Simulation summary

compound	space group	system	theory	remark	net spin magnetization summed over all La sites [electrons]	net spin magnetization summed over all O sites [electrons]	net spin magnetization summed over all Si sites [electrons]	net spin magnetization summed over all Y sites [electrons]
hexagonal La2O3	P-3m1, No. 164	complex of a Si substitutional on La and an Y substitutional on La (Si_La–Y_La), charge 0, spin 1/2, about Cs symmetry	DD-PBE0 on HSE06 geometries	this charge is never the stable one	0.42	0.45	0.00	0.13